Q: What does MACE-MPA-0 (machine-learned potential) give for Ba2LaPaO6 (Fm-3m)?
A: The mean atomic volume is 18.8 Å^3/atom.

Q: What does DFT (PBEsol) give for tetragonal ordered SrHf0.5Ti0.5O3 (P4/mmm)?
A: The mean atomic volume is 12.8 Å^3/atom.

Task: estimate the MACE-MPA-0 (machine-learned potential) result for tetragonal ordered In0.5Ga0.25Al0.25P (P-42m).
Answer: mean atomic volume 23.6 Å^3/atom

Task: estimate the DFT (PBE) result for monoclinic Ba-Mg-Al compound BaMg2Al2 (Cm).
Answer: mean atomic volume 27.8 Å^3/atom